formula & space group & case & functional & remark & result \\
\hline
VWTa2S8 & Pmm2 & neutral F_{i}, periodic cell with 24 atoms & HSE06+D3(BJ) & - & DOS within ~0.4 eV of E$_{F}$ 0.153 states/eV per atom; spin polarisation of the electronic states near the Fermi level -23.10 %; net magnetic moment of the simulation cell (spin only) 1.008 μB; highest spin moment of any atom 1.034 μB \\
TaNb$_{2}$MoS$_{8}$ & P$\bar{6}$m2, #187 & - & HSE12s & - & highest spin moment of any atom 0.600 μB \\
GaBP$_{2}$ & Cmmm, #65 & - & PET-MAD-S 1.6 (machine-learned potential) & - & mean atomic volume 16.5 Å³/atom \\
HfZr$_{2}$W$_{3}$N$_{6}$ & P3, #143 & - & HSE06 & doubtful: it includes the strain energy of another functional's geometry & enthalpy of formation -1.08 eV per atom \\
Ti$_{3}$Mo$_{2}$Al & P4/mmm, #123 & (101) slab, 12.1 Å film & SCAN+rVV10 & - & DOS within ~0.2 eV of E$_{F}$ 1.000 states/eV per atom \\
Sr$_{2}$InSn & Fm$\bar{3}$m, #225 & In$_\text{Sn}^{0}$ defect, 32-atom cell & r2SCAN & - & DOS within ~0.4 eV of E$_{F}$ 0.538 states/eV per atom \\
Ba$_{3}$Au$_{4}$Al$_{4}$ & I$\bar{4}$2m, #121 & - & PBEsol & - & lattice parameter a 8.144 angstrom; unit cell dimension c 8.112 angstrom \\
SnGe$_{3}$Se$_{3}$Te & R3m, #160 & (11$\bar{2}$0) slab, 6.1 Å film & PBEsol & - & E$_{vac}$ − E$_{CBM}$ 4.27 eV \\